Relaxed structures from a DFT study of Nb on W's site beside C on Se's site in free-standing monolayer 2H-WSe2

They can include metastable forms and reference structures, such as a clean host or a free molecule. Learned potentials proposed many of the starting structures, and made any amorphous part.

A slab (CNbSe71W35, net moment 1 μB), relaxed in rev-vdW-DF2:
108
Lattice="19.8263 0 0 -9.9132 17.1701 0 0 0 19" pbc="T T F"
Se 0 1.945 7.693
Se 3.343 1.891 7.866
Se 6.625 1.906 7.922
Se 9.913 1.91 7.932
Se 13.201 1.906 7.922
Se 16.483 1.89 7.866
Se -1.662 4.807 7.881
Se 1.663 4.806 7.882
Se 4.963 4.776 7.919
Se 8.265 4.774 7.937
Se 11.561 4.774 7.937
Se 14.863 4.776 7.918
Se -3.311 7.646 7.927
Se 3.311 7.646 7.927
Se 6.611 7.636 7.941
Se 9.913 7.635 7.944
Se 13.215 7.636 7.94
Se 0 7.666 7.902
Se -4.955 10.491 7.936
Se -1.652 10.499 7.932
Se 1.653 10.499 7.933
Se 4.955 10.491 7.937
Se 8.261 10.492 7.943
Se 11.565 10.492 7.943
Se -6.595 13.335 7.926
Se -3.297 13.346 7.931
Se 3.297 13.346 7.931
Se 6.595 13.335 7.927
Se 0 13.351 7.931
Se 9.913 13.354 7.931
Se -8.213 16.177 7.861
Se -4.923 16.197 7.905
Se -1.641 16.21 7.926
Se 1.641 16.21 7.926
Se 4.924 16.197 7.905
Se 8.213 16.177 7.863
Nb 0.001 0.029 9.509
W -1.636 2.845 9.505
W 1.636 2.844 9.506
W 3.33 0 9.561
W 9.913 0 9.612
W 16.495 -0.001 9.562
W 4.95 2.859 9.583
W 8.262 2.862 9.613
W 11.564 2.862 9.613
W 14.876 2.859 9.582
W -3.298 5.726 9.59
W 3.297 5.726 9.591
W 6.605 5.722 9.614
W 9.913 5.727 9.622
W 13.221 5.722 9.613
W 0 5.755 9.568
W -4.954 8.587 9.619
W -1.649 8.586 9.607
W 1.649 8.586 9.607
W 4.954 8.587 9.62
W 8.261 8.586 9.625
W 11.565 8.586 9.625
W -6.602 11.443 9.62
W -3.303 11.444 9.618
W 0 11.448 9.616
W 3.303 11.444 9.618
W 6.602 11.443 9.621
W 9.913 11.453 9.619
W -8.243 14.312 9.593
W -4.95 14.303 9.605
W -1.648 14.306 9.613
W 1.648 14.306 9.613
W 4.95 14.304 9.605
W 8.243 14.312 9.593
W -3.294 17.163 9.601
W 3.295 17.163 9.601
C -0.001 2.017 10.305
Se 3.253 1.9 11.234
Se 16.573 1.9 11.234
Se -1.618 4.727 11.231
Se 1.618 4.727 11.231
Se -8.25 16.254 11.248
Se 8.25 16.255 11.247
Se 6.594 1.905 11.279
Se 9.913 1.907 11.296
Se 13.232 1.905 11.279
Se 4.94 4.757 11.277
Se 8.256 4.767 11.298
Se 11.57 4.767 11.298
Se 14.887 4.757 11.277
Se -3.295 7.619 11.289
Se 0 7.626 11.285
Se 3.295 7.62 11.289
Se 6.604 7.627 11.301
Se 9.913 7.632 11.307
Se 13.223 7.628 11.3
Se -4.952 10.492 11.304
Se -1.65 10.488 11.296
Se 1.65 10.488 11.296
Se 4.952 10.492 11.305
Se 8.261 10.5 11.303
Se 11.565 10.5 11.302
Se -6.605 13.361 11.29
Se -3.303 13.356 11.294
Se 0 13.354 11.298
Se 3.303 13.356 11.295
Se 6.605 13.362 11.29
Se 9.913 13.382 11.277
Se -4.957 16.223 11.273
Se -1.652 16.216 11.293
Se 1.652 16.216 11.293
Se 4.957 16.223 11.274

A slab (CNbSe71W35, charge -1), relaxed in rev-vdW-DF2:
108
Lattice="19.8263 0 0 -9.9132 17.1701 0 0 0 19" pbc="T T F"
Se 0 1.955 7.678
Se 3.321 1.894 7.901
Se 6.619 1.905 7.943
Se 13.208 1.905 7.943
Se 16.505 1.894 7.901
Se -1.663 4.818 7.878
Se 1.663 4.818 7.878
Se 4.958 4.77 7.938
Se 14.868 4.77 7.938
Se -3.309 7.65 7.936
Se 0 7.669 7.913
Se 3.309 7.65 7.936
Se -1.653 10.505 7.945
Se 1.653 10.505 7.945
Se -6.593 13.337 7.943
Se -3.295 13.349 7.948
Se 3.295 13.349 7.948
Se 6.593 13.337 7.943
Se 0 13.356 7.95
Se 9.913 13.354 7.944
Se -8.209 16.178 7.88
Se -4.923 16.2 7.922
Se -1.642 16.213 7.949
Se 1.642 16.213 7.949
Se 4.923 16.2 7.923
Se 8.208 16.178 7.88
Se 9.913 1.909 7.958
Se 8.262 4.769 7.96
Se 11.564 4.769 7.96
Se 6.61 7.631 7.958
Se 9.913 7.63 7.965
Se 13.216 7.631 7.958
Se -4.955 10.491 7.954
Se 4.955 10.491 7.954
Se 8.26 10.49 7.959
Se 11.566 10.491 7.959
Nb 0 0.055 9.524
W -1.587 2.864 9.508
W 1.587 2.865 9.508
W 4.942 2.85 9.602
W 8.257 2.858 9.636
W 11.57 2.858 9.636
W 14.884 2.85 9.602
W -3.292 5.733 9.599
W 0 5.747 9.566
W 3.292 5.733 9.599
W 6.602 5.719 9.632
W 9.913 5.721 9.643
W 13.225 5.719 9.632
W -4.951 8.585 9.634
W -1.65 8.593 9.616
W 1.65 8.592 9.616
W 4.951 8.585 9.634
W 8.259 8.585 9.642
W 11.567 8.585 9.642
W -6.602 11.444 9.635
W -3.301 11.447 9.633
W 0 11.449 9.63
W 3.301 11.447 9.633
W 6.602 11.444 9.635
W 9.913 11.452 9.633
W -8.244 14.31 9.606
W -4.947 14.305 9.622
W -1.649 14.307 9.632
W 1.649 14.307 9.632
W 4.947 14.305 9.622
W 8.244 14.31 9.606
W -6.587 17.153 9.582
W -3.297 17.165 9.622
W 0 17.168 9.635
W 3.297 17.165 9.622
W 6.587 17.153 9.582
C 0 1.955 10.371
Se 3.218 1.901 11.231
Se 16.608 1.901 11.231
Se -1.611 4.732 11.24
Se 1.611 4.732 11.24
Se 6.584 1.904 11.302
Se 9.913 1.906 11.316
Se 13.242 1.904 11.302
Se 4.926 4.756 11.289
Se 8.252 4.765 11.317
Se 11.575 4.765 11.317
Se 14.9 4.756 11.289
Se -3.289 7.621 11.301
Se 0 7.62 11.284
Se 3.289 7.621 11.301
Se 6.6 7.626 11.316
Se 9.913 7.631 11.322
Se 13.226 7.626 11.316
Se -4.951 10.491 11.316
Se -1.649 10.489 11.309
Se 1.649 10.489 11.309
Se 4.951 10.491 11.316
Se 8.261 10.5 11.317
Se 11.566 10.5 11.317
Se -6.607 13.363 11.304
Se -3.304 13.356 11.312
Se 0 13.353 11.314
Se 3.304 13.356 11.312
Se 6.607 13.363 11.304
Se 9.913 13.383 11.291
Se -4.959 16.22 11.294
Se -1.654 16.216 11.313
Se 1.654 16.216 11.313
Se 4.959 16.22 11.294
Se -8.255 16.25 11.266
Se 8.255 16.25 11.266

A slab (CNbSe71W35, charge -2, net moment 1 μB), relaxed in rev-vdW-DF2:
108
Lattice="19.8263 0 0 -9.9132 17.1701 0 0 0 19" pbc="T T F"
Se 0 1.949 7.663
Se 3.309 1.905 7.921
Se 16.517 1.904 7.92
Se -1.662 4.801 7.904
Se 1.662 4.801 7.904
Se 0 7.656 7.936
Se -8.221 16.182 7.892
Se -4.935 16.206 7.94
Se 4.935 16.206 7.94
Se 8.221 16.182 7.892
Se 6.613 1.904 7.959
Se 9.913 1.907 7.976
Se 13.213 1.904 7.959
Se 4.959 4.772 7.955
Se 8.262 4.768 7.977
Se 11.565 4.768 7.977
Se 14.867 4.772 7.955
Se -3.305 7.645 7.954
Se 3.305 7.645 7.954
Se 6.608 7.632 7.976
Se 9.913 7.631 7.982
Se 13.218 7.633 7.976
Se -4.953 10.492 7.972
Se -1.652 10.502 7.965
Se 1.652 10.502 7.965
Se 4.953 10.492 7.972
Se 8.259 10.492 7.976
Se 11.567 10.492 7.976
Se -6.596 13.343 7.958
Se 6.596 13.343 7.958
Se -3.297 13.351 7.966
Se 0 13.355 7.969
Se 3.297 13.351 7.966
Se 9.913 13.352 7.959
Se -1.646 16.213 7.967
Se 1.645 16.213 7.967
Nb 0 0.092 9.535
W -1.548 2.839 9.537
W 1.547 2.839 9.538
W 4.947 2.857 9.621
W 14.879 2.857 9.62
W -3.299 5.731 9.619
W 0 5.736 9.589
W 3.299 5.732 9.62
W 6.602 5.72 9.649
W 13.224 5.72 9.649
W -1.648 8.589 9.636
W 1.648 8.589 9.636
W 0 11.449 9.649
W 9.913 11.451 9.649
W -8.25 14.308 9.622
W -4.95 14.31 9.639
W 1.65 14.307 9.65
W 4.95 14.31 9.639
W 8.25 14.308 9.622
W -6.6 17.156 9.597
W -3.303 17.165 9.639
W 3.303 17.165 9.639
W 6.6 17.156 9.597
W 8.255 2.856 9.652
W 11.572 2.856 9.652
W 9.913 5.72 9.659
W -4.948 8.584 9.651
W 4.948 8.584 9.651
W 8.258 8.586 9.658
W 11.568 8.586 9.658
W -6.602 11.448 9.651
W -3.301 11.448 9.65
W 3.3 11.448 9.651
W 6.602 11.448 9.651
W -1.65 14.307 9.65
W 0 17.167 9.652
C 0 1.961 10.489
Se 3.211 1.911 11.249
Se 16.615 1.91 11.249
Se 6.581 1.904 11.32
Se 9.913 1.906 11.331
Se 13.246 1.904 11.32
Se -1.616 4.719 11.262
Se 1.617 4.719 11.263
Se 4.93 4.756 11.308
Se 8.252 4.764 11.333
Se 11.575 4.764 11.332
Se 14.897 4.756 11.308
Se -3.288 7.618 11.32
Se 0 7.61 11.305
Se 3.288 7.618 11.321
Se 6.599 7.627 11.332
Se 9.913 7.631 11.337
Se 13.227 7.626 11.332
Se -4.952 10.492 11.332
Se -1.649 10.487 11.327
Se 1.649 10.487 11.327
Se 4.951 10.493 11.332
Se 8.26 10.502 11.332
Se 11.566 10.502 11.332
Se -6.611 13.369 11.32
Se -3.307 13.358 11.328
Se 0 13.354 11.331
Se 3.307 13.359 11.328
Se 6.611 13.369 11.32
Se 9.913 13.381 11.307
Se -4.972 16.227 11.31
Se -1.658 16.217 11.329
Se 1.658 16.217 11.329
Se 4.972 16.227 11.309
Se -8.273 16.256 11.285
Se 8.273 16.256 11.284
